Simulation summary

formula	symmetry	system	method	remark	result
Ru(CH3)(CO)2/Ru(0001) adsorption system	-	-	rev-vdW-DF2	this method missed its lab check	formation energy (against Ru(s), CH4(g), H2O(g) and H2(g)) 3.17 eV
rock-salt yttrium(III) phosphide	-	geometry optimized at the r²SCAN level	PBEsol + Boltzmann transport with a constant mean free path	not checked against measurements	transverse orbital magnetoresistance Δρ/ρ (averaged over three axes, with field times mean free path at 100 T nm) 1.7 %; transverse orbital magnetoresistance Δρ/ρ (averaged over three axes, with field times mean free path at 1000 T nm) 87 %; longitudinal orbital magnetoresistance Δρ/ρ (averaged over three axes, with field times mean free path at 100 T nm) 0.13 %; longitudinal orbital magnetoresistance Δρ/ρ (averaged over three axes, with field times mean free path at 1000 T nm) 1.9 %
gas-phase reaction Fe(acac)2 → Fe(acac) + acac	-	acac: acetylacetonato	PBE0-D3(BJ)	not checked against measurements; a ground state's spin is unsure	bond dissociation enthalpy at 298 K 486.5 kJ/mol; reaction entropy at 298 K and 1 bar 209 J/(mol K)
cubic aluminium	Fm-3m	free-standing 1.38 nm thick (111) film, d = 6 ML, current parallel to [10-1], T = 300 K	DFT (r2SCAN)	not checked against measurements	ballistic conductance per width (Fermi level shifted by -0.2 eV) 23.0 G₀/nm; ballistic conductance per width (Fermi level shifted by -0.1 eV) 24.0 G₀/nm; ballistic conductance per width (Fermi level shifted by +0.1 eV) 23.3 G₀/nm; ballistic conductance per width (Fermi level shifted by +0.2 eV) 22.2 G₀/nm
the aqueous cleavage of the Si-O bond of Si(OH)2-O in the ring Si(OH)2O(SiH2O) (a cluster model of strained SiO2) by HF2⁻	-	3 further explicit waters, etchant at 1 mol/L, associative path	ωB97M-V/C-PCM//B3LYP-D4	this method missed its lab check	Gibbs energy of the reactant complex relative to the separated reactants (25 °C) 4.9 kJ/mol; Gibbs energy of the first transition state relative to the separated reactants (Si-F forms and H transfer, 25 °C) 21.1 kJ/mol; Gibbs energy of the intermediate relative to the separated reactants (adduct, 25 °C) -34.4 kJ/mol; Gibbs energy of the second transition state relative to the separated reactants (Si-O breaks and H transfer, 25 °C) -33.2 kJ/mol; Gibbs energy of the product complex relative to the separated reactants (25 °C) -103.1 kJ/mol
wurtzite Al0.75Sc0.25N alloyed with La at 2.08% of the cation sites	-	zero stress, one Al35Sc12LaN48 special quasirandom structure (SQS)	hybrid DFT (HSE06)	-	static permittivity perpendicular to c (at fixed strain) 9.31; static permittivity along c (at fixed strain) 12.40
Ga2O3 with an amorphous structure	-	O atom (bonded to 3 Ga; 2.83 Å from the defect) at an O vacancy (charge 0; the missing O was bonded to 3 Ga; nearest metals Ga at 1.3 Å, Ga at 1.7 Å, Ga at 3.0 Å, Ga at 3.2 Å and Ga at 3.3 Å)	DFT (r2SCAN)	not checked against measurements; a learned potential made the glass; includes a lasting rearrangement of the glass; with the core hole its sign may differ	initial-state O 1s binding-energy shift (relative to its element's mean in the defect-free film) 0.03 eV; initial-state O 1s binding-energy shift (relative to the same atom without the defect) -0.24 eV
diamond cubic Si	Fd-3m	Al on Si's site next to interstitial Fe, charge 0, spin 3/2, about Cs symmetry, nucleus: Si with 3 Si at 2.34 to 2.35 Å, 1 Al at 2.47 Å and 1 Fe at 2.76 Å, 2.76 Å from the atom with the most spin, mean of 2 alike	hybrid DFT (HSE06)	the isotropic part lacks core polarization	isotropic ²⁹Si hyperfine coupling a -9.47 MHz; axial ²⁹Si hyperfine coupling b (A∥ = a + 2b) -0.43 MHz
F occupying the oxygen site in underdense a-InGaZnO4 (ρ = 5.53 g cm⁻³)	-	-	HSE06 (relaxed in HSE06)	a learned potential made the glass; not checked against measurements; some of its traps are shallow in r2SCAN, and may ionise in a larger cell	standard deviation over sites of the transition level (+1/-1) 0.26 eV
cubic diamond (carbon)	-	substitutional copper atom, charge 0, spin 3/2, about Td symmetry, nucleus: C with 4 C at 1.53 to 1.54 Å, 5.05 Å from the atom with the most spin, mean of 12 alike	r²SCAN on HSE06 geometries	-	net spin on the atom (in its Voronoi cell) 0.007 electrons
PSG with a 1:8 P:Si atomic ratio (modeled as Si32P4O74)	-	reaction P-O + H2O → P-OH + H-O of one molecule with one P-O bond, at a single typical bond 1.57 Å long, where the attacked phosphorus has 4 P–O bonds and the leaving oxygen has 1 O–P and 1 O–Si bonds 132° apart	r²SCAN+rVV10	the glass is a bond-switching model	zero-point correction to the energy of the molecule beside the bond before it reacts (relative to the free gas and the empty glass) 0.09 eV; zero-point correction to the reaction energy (from the free gas and the empty glass) 0.10 eV
gas-phase dissociative electron attachment e⁻ + RhCp(py) → Rh(py) + Cp⁻	-	py: pyridine	B2GP-PLYP-D3(BJ)//ωB97X-D3(BJ)	not checked against measurements	thermochemical threshold energy at 0 K 2.35 eV
α-PbO2-type (TiO2)_16 cell with Mg occupying 1 and Ta occupying 2 of the Ti positions	-	energetically preferred among sampled configurations, mechanically free	HSE06 on r²SCAN+rVV10 geometries	the same calculation in r2SCAN+rVV10 missed its lab check; the rutile cell can't hold a distortion that may lower it; these methods wrongly put other TiO2 phases below rutile; the α-PbO2-type cell's phonons weren't tested	energy relative to the rutile phase -7.6 meV per formula unit
ion-pair production in the gas phase (e + PbO2 → PbO⁺ + O⁻ + e)	-	-	r²SCAN-D4//ωB97X-D3(BJ)	not checked against measurements	thermochemical threshold energy at 0 K 9.50 eV
a vacancy of Ti in amorphous Ti42C17N41	-	mean over sites	PBEsol on r²SCAN geometries	not checked against measurements; a learned potential made the glass; sites were chosen for an easy hop of the host's atom	barrier for a neighbouring Ti atom to hop in 1.37 eV
surface decomposition of RuH2* to RuH* + H* on the Al termination of RuAl(100)	-	-	optB88-vdW//rev-vdW-DF2	the same calculation in rev-vdW-DF2 missed its lab check	activation barrier from the adsorbed reactant 1.17 eV